Calculated properties

formula; symmetry; system; theory; remark; result
amorphous In-Ga-Zn-O (In:Ga:Zn = 3:2:1); -; "O atom (bonded to 1 Ga and 2 Zn; 2.96 Å from the defect) at interstitial H (charge -1; as a hydroxyl; nearest metals Zn at 2.2 Å, Zn at 2.4 Å, Zn at 2.5 Å, In at 3.0 Å and In at 3.1 Å)"; r²SCAN; "such values missed their lab check; a learned potential made the glass; the structure isn't a minimum in HSE06; it may ionize in a larger cell; metals trap two of the electrons, and in HSE06 such forms are almost never as stable as charge +1"; "¹⁷O quadrupole coupling constant (C_Q) 4.44 MHz; quadrupolar asymmetry parameter η_Q 0.88"
ScAl7N8; Cm; interstitial Ag, an ordered alloy; HSE06; "a lower state may be missing; not converged with the cell's size; less sure for a partly filled d or f shell; the host's gap may be too narrow; this method missed its lab check"; "charge-state transition level (1+/1-) referenced to the VBM 4.55 eV; charge-state transition level (1+/1-) under the CBM 0.80 eV"
bare Mo(110); -; band of the antisymmetric C-H stretch of CH3 bonded to In (2 modes per cell) at the reacting site after the step InMe3 → InMe2* + Me*, 1.1 nm² cell; r2SCAN+rVV10; "such values missed their lab check in r2SCAN+rVV10; the product may have lower forms"; "harmonic band position averaged over modes with intensities as weights 3126 cm⁻¹; anharmonic frequency (Morse estimate) 2997 cm⁻¹; harmonic band position after H → D exchange 2315 cm⁻¹"
decomposition of Si2Cl6* to SiCl2SiCl3* + Cl* over Co/Si-terminated CoSi(100) in the presence of coadsorbed PF3 (3.4 nm⁻²); -; periodic surface cell of 1.17 square nanometres; harmonic transition-state theory on optB88-vdW//rev-vdW-DF2; "the same calculation in rev-vdW-DF2 missed its lab check on clean surfaces' barriers; may be too fast, as any rise to the separated fragments isn't counted"; "log10(k_1/s⁻¹), forward step, T = 200 °C 11.2; log10(k_1/s⁻¹), forward step, T = 300 °C 11.4; log10(k_1/s⁻¹), forward step, T = 400 °C 11.6; log10 of the reactive sticking coefficient at 300 °C, neglecting site blocking by the layer 0.0"
InN; P63mc; wurtzite structure, in shear on (0001) along [1-100], other stresses relaxed; r²SCAN; -; "d(In–N) of the most stretched bond at shear strain γ = 17.5% 2.187 Å; d(In–N) of the most stretched bond at shear strain γ = 21% 2.196 Å; d(In–N) of the most stretched bond at shear strain γ = 24.5% 2.206 Å; d(In–N) of the most stretched bond at shear strain γ = 28% 2.219 Å; d(In–N) of the most stretched bond at shear strain γ = 31.5% 2.236 Å; d(In–N) of the most stretched bond at shear strain γ = 33.5% 2.251 Å"
TaN(001)/a-HfO2/TaN(001) (+4.8 O/nm²); -; "Hf atom (bonded to 6 O at 1.98 to 2.60 Å; 2.7 Å from the defect's centre; 2.9 Å into the amorphous HfO2 from the electrode's outer plane) at an N vacancy (0.3 Å outside the electrode's outer plane) in a stack"; r2SCAN ΔSCF; "atoms' shifts narrowly missed their lab check; one small model of the interface; the stack has a lower, rebuilt form; includes a wider rearrangement of the stack; atoms move off their sites; without the defect, a final state screened by an electron from the metal, up to 1 eV under the poorly screened one; a final state screened by an electron from the metal, up to 1 eV under the poorly screened one; the frozen core made Hf's shifts 21% too large in test molecules"; ΔBE (Hf 4f, same atom, with defect minus without) -0.10 eV
titanium-doped Hf0.5Zr0.5O2 in the polar Pca2_1 phase, Ti on 12.5% of cation sites; -; 0% biaxially strained (111) film, disorder represented by a single Hf14Zr14Ti4O64 SQS, concerted polarization flip, polar and spacer layers exchanging roles; LDA; "not checked against measurements; another path to the same state is lower"; energy barrier for polarization reversal 86.3 meV per formula unit
adsorbed Ni(PF3)4 on NiSi(111) (mixed Ni/Si termination, N(CH3)2 precoverage 2.6 nm⁻²); -; periodic surface cell of 1.54 square nanometres; r2SCAN+rVV10//rev-vdW-DF2; the same calculation in rev-vdW-DF2 missed its lab check on clean surfaces; "E_ads (negative if bound) -0.58 eV; adsorption energy difference from the bare surface (positive if weaker) 0.05 eV"
InAlP2 (P-4m2) with S on 1.56% of the P sites (3.4×10²⁰ cm⁻³); -; ordered alloy, periodic array of neutral dopants, at the undoped r2SCAN lattice, no spin-orbit coupling; TASK on r2SCAN geometries; not checked against measurements; "rigid-band Fermi level above the CBM of the pristine host at the same electron density 0.064 eV; rigid-band DOS at E_F of the host at the same n-type carrier concentration 2.7e+21 per eV per cm³"
bare (-111)-oriented monoclinic ZrO2 surface; -; ordered monolayer of the thiol C6HF5S (R-SH → RS* + H*, R = pentafluorophenyl, H* on a surface anion), 2.25 molecules per square nanometre, with 1 in the computational cell; r2SCAN+rVV10 on rev-vdW-DF2 geometries; not checked against measurements; per-molecule reaction energy ΔE_r (from the uncoated surface and gaseous reactant, ΔE_r < 0 favorable) -2.31 eV
gaseous S3; -; name: trisulfur; binary-encounter-Bethe (BEB) theory on Hartree-Fock orbitals with an ωB97M-V threshold; not checked against measurements; "total ionisation cross section σ_ion for 10 eV electrons 0.140 Å²; total ionisation cross section σ_ion for 12 eV electrons 1.26 Å²; total ionisation cross section σ_ion for 15 eV electrons 2.79 Å²"
bulk GaP (F-43m) in which 1.56% of the phosphorus sites are occupied by oxygen (impurity density 3.9×10²⁰ cm⁻³); -; neutral dopants in a periodic supercell, undoped r2SCAN lattice parameters, without SOC; TASK on r2SCAN geometries; not checked against measurements; "E_V(doped) − E_V(undoped) with the host cores aligned -0.034 eV; Bloch character retained by the valence band edge 96 %; fraction of the valence band edge state on oxygen 0.4 %; VBM spin splitting (minority − majority) 0.005 eV; host-core-aligned shift of the conduction band minimum (CBM) with doping 0.024 eV; conduction-band-edge spectral weight after doping 96 %"